DFT results

r²SCAN+U run on Ba(VO)2(AsO4)2 (Cc) finished: calculated minimum direct band gap = 2.23 eV, calculated SOC-corrected band gap = 2.21 eV
HSE run on FeIrO₃ (P6₃/mmc) finished: calculated minimum direct band gap = 1.13 eV